C₁₀H₈As₃O₆V (No. 5) by r2SCAN+D3(BJ)-ATM => computed minimum direct energy gap 1.930 eV
In₅AlAs₄Sb₂ (No. 156) by r2SCANh => computed minimum direct energy gap 0.260 eV
C₄H₉N (No. 14), sheared by +2.25% between the [100] and [010] axes by CAM-B3LYP (remark: doubtful: the cell may not be fully relaxed) => computed minimum direct energy gap 8.680 eV
Sc₂SnTeSe₄ (No. 1) by evGW0@r2SCAN => computed minimum direct energy gap 2.278 eV
SrCu2O2 (I41/amd), +1.5% uniaxial strain along [110] by DFT-r2SCAN => computed minimum direct energy gap 2.085 eV; vs experimental value: unstrained SrCu2O2 (tetragonal, I41/amd): band gap = 3.3 eV (direct)
SrTlO6Br (P312) by DFT-HSE06 (remark: doubtful: two programs disagree under PBEsol) => computed minimum direct energy gap 2.678 eV
C15Bi2O15W3 (P-1) by DFT-HSE06 => computed minimum direct energy gap 2.775 eV
Na₂LiCu₃C₆ (No. 155) by DSH => computed minimum direct energy gap 4.439 eV, median photon energy of the optical transitions 7.693 eV
tin disulfide, 2D form, strained +3% along both in-plane axes by LDA (VWN) => computed minimum direct energy gap 1.674 eV
Sc₂InSbO₆ (No. 146) by B3LYP => computed minimum direct energy gap 3.548 eV
PtHgF₆ (No. 148), [0001] axis strained uniaxially by -1.6% by DFT-HSE06 => computed minimum direct energy gap 3.678 eV, strain energy Es 0.206 meV/atom, uniaxial stress (+ tensile, − compressive) -0.351 GPa
Bi₄SeSTe₄ (No. 6) by HSE06+D3 => computed minimum direct energy gap 1.065 eV, directionally averaged hole effective mass (harmonic mean) 0.311 m_0